FeF<sub>2</sub> (iron(II) fluoride) (space group Pbcn) by BEEF-vdW (remark: not the ground state; doubtful: it includes the strain energy of another functional's geometry) => heat of formation -2.02 eV/atom [lab value: FeF2 (P42/mnm): formation enthalpy = -2.457 eV/atom (298 K)]
Ba<sub>2</sub>Sr<sub>2</sub>RhAu (space group P-4m2) by DFT-PBEsol => heat of formation -0.30 eV/atom
WMoS<sub>2</sub>Te<sub>2</sub> (space group Pm), nanosheet, 1 layer by rVV10 => heat of formation -0.40 eV/atom
AuAg<sub>4</sub>Sn (space group Amm2) by AM05 (remark: doubtful: it includes the strain energy of another functional's geometry) => heat of formation -0.01 eV/atom
CaPd<sub>4</sub>In<sub>2</sub>Sn (space group R-3m) by r2SCAN+D3(BJ)-ATM => heat of formation -0.63 eV/atom
Cd<sub>3</sub>Zn<sub>2</sub>SeTe<sub>4</sub> (space group I-4m2) by MACE-MPA-0 (machine-learned potential) => heat of formation -0.50 eV/atom
InGa<sub>6</sub>P<sub>2</sub>N<sub>2</sub>Sb<sub>3</sub> (space group Cm) by DFT-r2SCAN => heat of formation -0.13 eV/atom
TaPt<sub>2</sub>Se<sub>3</sub>Te<sub>3</sub> (space group Cm) by DFT-r2SCAN => heat of formation -0.42 eV/atom
LaCoPdSb<sub>2</sub> (space group P4/nmm) by MACE-MPA-0 (machine-learned potential) => heat of formation -0.75 eV/atom
SrIr<sub>2</sub>As<sub>2</sub> (space group I4/mmm) by DFT (LDA) (remark: doubtful: it includes the strain energy of another functional's geometry) => heat of formation -0.56 eV/atom
MgAg<sub>2</sub>GeS<sub>4</sub> (space group Pmn2<sub>1</sub>) by PBEsol+D3 (remark: doubtful: it includes the strain energy of another functional's geometry) => heat of formation -0.61 eV/atom
Sb2STe2 (space group P2/m) by PET-OMat-S+D3(BJ) (machine-learned potential) => heat of formation -0.17 eV/atom
ordered W<sub>1.5</sub>Mo<sub>1.5</sub>Al (space group Pmm2) by r2SCAN+SOC => heat of formation -0.16 eV/atom
Mg4Cd3Hg3S2Se8 (space group Pm) by DFT-r2SCAN => heat of formation -0.89 eV/atom
Cd<sub>4</sub>Zn<sub>4</sub>S<sub>3</sub>Se<sub>5</sub> (space group P3m1) by DFT-r2SCAN => heat of formation -0.81 eV/atom
Pb7S6Te (space group R-3m) by LAK => heat of formation -0.74 eV/atom
RhPt<sub>2</sub> (space group I4<sub>1</sub>/amd) by DFT-r2SCAN => heat of formation -0.01 eV/atom
In3Ga2Sb5 (space group I-4m2) by optPBE-vdW (remark: doubtful: it includes the strain energy of another functional's geometry) => heat of formation -0.10 eV/atom
Li<sub>12</sub>As<sub>2</sub>BiP (space group Imm2) by DFT-PBEsol => heat of formation -0.65 eV/atom
Ca3Hf2TiIr3Ga3 (space group Imm2) by PET-OMat-S+D3(BJ) (machine-learned potential) => heat of formation -0.48 eV/atom
La6Co2N (space group C2/m) by DFT-r2SCAN (remark: doubtful: it includes the strain energy of another functional's geometry) => heat of formation -0.33 eV/atom
ScTiPd<sub>3</sub>Au<sub>4</sub> (space group Cm) by PET-MAD-S 1.6 (machine-learned potential) => heat of formation -0.59 eV/atom
HfIrCoIn (space group F-43m) by DFT-PBEsol => heat of formation -0.47 eV/atom
InAlSe2 (space group P-1) by DFT-PBEsol => heat of formation -0.63 eV/atom